First-principles data

Compound  Case  Functional  Kinetic energy of the Br along the normal (at 17.5 fs) [eV]  Kinetic energy of the Br along the normal (at 39.27 fs) [eV]  Kinetic energy of the Br along the normal (at 66.81 fs) [eV]  Kinetic energy of the Br along the normal (at 101.7 fs) [eV]  Kinetic energy of the Br along the normal (at 137.7 fs) [eV]
bare buckled-dimer Ge(100)-p(2×2) + Br (4.7 nm⁻²)  recoil ejection of Br from the surface, single trajectory, topmost Br bonded to 1 surface Ge atom and given 3.774 eV of kinetic energy along the outward normal, 1.28 nm² supercell, T = 0 K  r2SCAN molecular dynamics  3.03  1.97  1.16  0.72  0.54